4H-SiC (P63mc, No. 186), complex of a S-for-C substitution and a vanadium-for-Si substitution, 4H polytype, charge 0, Cs but nearly C3v symmetry | HSE06 at r2SCAN's lattice | mean distance from S to 3 Si neighbours (for the defect's S) 2.168 Å